formula  space group  case  theory  distance from nitrogen to the furthest atom in its first coordination sphere [angstrom]  (010) out-of-plane strain [%]
MnSiN2  Pna21  +1% biaxial strain in the (010) plane  r2SCAN  1.754  -0.805